DFT results

## Ba2Mg2AsPH2 (space group P31m)
PBEsol results
volume: 20.8 Å³/atom

## YSc2Pd4In (space group R-3m)
r2SCAN+D3(BJ) results
volume: 18.2 Å³/atom